DFT results

compound  space group  system  theory  remark  result
ordered Ti0.5Zr0.5N  P4/mmm, tetragonal  -  WC  -  electronic DOS in a window of about ±0.2 eV centered on the Fermi energy 0.404 states/eV per atom; average Fermi velocity 7.487 10⁵ m/s
W2NbS5Se  -  free-standing 2D crystal, -1.5% uniaxial strain along a shortest lattice vector  rev-vdW-DF2  -  electronic DOS in a window of about ±0.2 eV centered on the Fermi energy 0.375 states/eV per atom; energy relative to the unstrained structure 3.055 meV per atom; uniaxial stress (tension positive) -2.018 N/m
Ir2PdNiGe4  Pm  -  vdW-DF-cx  -  electronic DOS in a window of about ±0.2 eV centered on the Fermi energy 0.249 states/eV per atom
CoAg3  Imm2, orthorhombic  on the lattice of Ru3Co  revTPSS  -  electronic DOS in a window of about ±0.2 eV centered on the Fermi energy 0.816 states/eV per atom; average Fermi velocity 3.008 10⁵ m/s; near-EF spin polarization -65.88 %; largest single-site spin moment (m_max) 1.476 μ_B
LiEuHfWO6  F-43m  -  DFT (PBEsol)  doubtful  electronic DOS in a window of about ±0.2 eV centered on the Fermi energy 0.303 states/eV per atom; near-EF spin polarization 29.70 %
MoTa2Si6  C222, orthorhombic  -  DFT (r2SCAN)  -  electronic DOS in a window of about ±0.2 eV centered on the Fermi energy 0.286 states/eV per atom
NbTiSr2O6  P4/mmm, tetragonal  +3% uniaxial strain along [100]  DFT (PBEsol)  -  electronic DOS in a window of about ±0.2 eV centered on the Fermi energy 0.201 states/eV per atom; energy relative to the unstrained structure 10.14 meV per atom; tension-positive uniaxial stress 8.565 GPa
PbSi  P3m1, trigonal  -  DFT (PBEsol)  -  electronic DOS in a window of about ±0.2 eV centered on the Fermi energy 0.384 states/eV per atom
RuSi  P63/mmc, hexagonal  started as NiAs type  DFT (r2SCAN)  -  electronic DOS in a window of about ±0.2 eV centered on the Fermi energy 0.472 states/eV per atom; average Fermi velocity 2.368 10⁵ m/s; total energy with respect to the P213 structure 250.7 meV per atom
ordered GaSb0.5As0.5  R3m, rhombohedral  -  DFT (PBE)  doubtful  electronic DOS in a window of about ±0.2 eV centered on the Fermi energy 0.031 states/eV per atom
BiAlSr2O6  P4/mmm, tetragonal  -  vdW-DF2  doubtful  electronic DOS in a window of about ±0.2 eV centered on the Fermi energy 0.436 states/eV per atom
Ir2Si  P63/mmc  at 5 GPa  DFT (r2SCAN)  -  electronic DOS in a window of about ±0.2 eV centered on the Fermi energy 0.447 states/eV per atom